First-principles data

According to HSE06 hybrid DFT, MnV2B4 (space group Immm, no. 71) (remark: doubtful: it includes the strain energy of another functional's geometry) has a formation energy per atom of -0.6 eV atom⁻¹.
According to WC, ScS2 (space group C2/m, no. 12) has a formation energy per atom of -1.6 eV atom⁻¹.
According to BEEF-vdW, MnGa2Al6 (space group P-62c, no. 190) has a formation energy per atom of 0.0 eV atom⁻¹.
At the DFT (PBEsol) level, Nb3Ru4Cu (space group I4/mmm, no. 139) shows a formation energy per atom of -0.2 eV atom⁻¹.
According to HSE06 hybrid DFT, BaScPd2Sb2 (space group P-3m1, no. 164) (remark: doubtful: it includes the strain energy of another functional's geometry) has a formation energy per atom of -1.2 eV atom⁻¹.
According to TM, MgPSe3 (space group R-3, no. 148) (remark: doubtful: it includes the strain energy of another functional's geometry) has a formation energy per atom of -0.6 eV atom⁻¹.
At the rSCAN level, BaLuCuAlO5 (space group P4mm) (remark: doubtful: it includes the strain energy of another functional's geometry) shows a formation energy per atom of -2.9 eV atom⁻¹.
At the HSE06 hybrid DFT level, Ta2Ti2WRu3 (space group P4mm, no. 99) shows a formation energy per atom of -0.6 eV atom⁻¹.